{"formula": "c-silicon", "case": "(Vac_Si–S_Si) defect complex, charge +1, spin 1/2, about Cs symmetry, nucleus: Si with 4 Si at 2.35 to 2.36 Å, 3.81 Å from the atom with the most spin", "xc": "PBEsol on HSE06 geometries", "Voronoi atomic spin population ρ [electrons]": 0.035}
{"formula": "4H-silicon carbide", "case": "Co_Si, 4H polytype, charge -2, spin 3/2, on the hexagonal site of Si, about C3v symmetry, nucleus: Co with 4 C at 2.02 to 2.03 Å, part of the defect and with the most spin", "xc": "PBEsol on HSE06 geometries", "Voronoi atomic spin population ρ [electrons]": 2.018}
{"formula": "monoclinic HfO2", "sg": "P21/c", "case": "interstitial Ta, charge -2, spin 1/2, about C1 symmetry, nucleus: Hf with 7 O at 2.03 to 2.28 Å, 4.32 Å from the atom with the most spin", "xc": "PBEsol on HSE06 geometries", "remark": "this charge is never the stable one", "Voronoi atomic spin population ρ [electrons]": 0.001}
{"formula": "beta-silicon nitride", "case": "Cr_Si, charge 0, spin 1, about Cs symmetry, nucleus: Si with 4 N at 1.73 Å, 3.04 Å from the atom with the most spin", "xc": "PBEsol on HSE06 geometries", "Voronoi atomic spin population ρ [electrons]": 0.005}
{"formula": "alpha-quartz SiO2", "sg": "P3221", "case": "vacancy of Si next to interstitial H, charge 0, spin 1/2, about C1 symmetry, nucleus: Si with 4 O at 1.60 to 1.62 Å, 3.6 Å from the atom with the most spin", "xc": "PBEsol on HSE06 geometries", "Voronoi atomic spin population ρ [electrons]": 0.000}